Computed values

Compound, Symmetry, Case, Method, Local magnetic moment on Ag [Bohr magnetons], Ω_rel [Å³], Closest Ag-Al contact [Å], Closest Ag-C contact [Å], Closest Ag-Ta contact [Å]
AlTa₂C, No. 194, Ag(Ta) center, r2SCAN, 0, 3.6, 2.54, 2.61, 3.10